Simulation summary

Calculations on the reaction O-H* + Ru(dmpd)2 → O-Ru(dmpd)* + Hdmpd (Ru(dmpd)2 = bis(2,4-dimethylpentadienyl)ruthenium) on SiOCH model surface of methylated a-SiO<sub>2</sub> (2.8 Si-CH<sub>3</sub>/nm², 1.4 OH/nm²) (1.45 nm² cell) with ωB97M-V//r2SCAN+rVV10 (remark: r2SCAN+rVV10 missed its lab check on barriers; one patch of a glass that a learned potential made; the saddle may be that of another motion; the slab may have a lower form) yield a ΔE‡ (from the adsorbed state) of 1.49 eV and a ΔE‡ relative to the separated reactants of 0.41 eV.
With r²SCAN, we obtain for the N<sub>O</sub>–N<sub>O</sub> center in monoclinic InGaZnO<sub>4</sub> [#10] (Ga and Zn ordered in rows, charge +1, Ci but nearly C2h symmetry, local vibrational mode: the 3rd highest of 3 found about its light atoms) (remark: its lab check passed, but had no case like this; the defect has a further local mode, which wasn't calculated) a Δω<sub>harm</sub> (¹⁴N → ¹⁵N at both defect N sites) of -19.5 cm^-1.